Computed values

r²SCAN gives GeSi2C2Sn (P3m1) (+5.4% shear strain between [1-100] and [11-20]) a mean nearest-neighbour (NN) spacing of 2.038 Å, a shortest Sn nearest-neighbour distance of 2.149 Å and a d_max from Sn to its first coordination shell of 2.217 Å. PBEsol gives triclinic Ge₃CO₈ (P1) (on the lattice of Si3CO8) a mean nearest-neighbour (NN) spacing of 1.594 Å and an average nearest-neighbor distance at the 4-coordinate Ge site of 1.758 Å.